Simulation summary

Task: estimate the r2SCAN+rVV10 result for BaLi4Bi2 in R-3m.
Answer: energy of formation -0.80 eV/atom

Q: What does HSE06+D3(BJ) give for trigonal ReW3Se7Te in P3m1?
A: The density of states within about 0.4 eV of the Fermi level is 0.145 states/eV per atom, the shear modulus (Hill average) is 53.76 GPa, the Young's modulus (Hill average) is 127.7 GPa, the elastic constant C11 is 205.3 GPa, the elastic constant C12 is 25.78 GPa and the elastic constant C13 is 25.87 GPa.

Task: estimate the OFR2 result for tetragonal TaNbCo4Al2 in P4/mmm.
Answer: density of states within about 0.2 eV of the Fermi level 0.238 states/eV per atom, spin polarisation near the Fermi level 99.93 % and largest spin moment on one atom 1.050 μB

Q: What does HSE06+D3 give for α-KrF2 in I4/mmm?
A: The mean electron mass is 1.15 m_e.

Q: What does SCAN give for orthorhombic CdSn2Se3 in Immm?
A: The volume is 25.9 Å³/atom.

Q: What does rev-vdW-DF2 give for trigonal HfS2O6 in P-3m1?
A: The mean electron mass is 0.85 m_e.

Task: estimate the PBEsol result for Ba3HfZr2As6 in C2/m.
Answer: volume 25.7 Å³/atom

Q: What does EAM (force field) give for hexagonal Co4PtNi in P-6m2 (remark: without LO-TO splitting)?
A: The top optical phonon is 313 cm-1.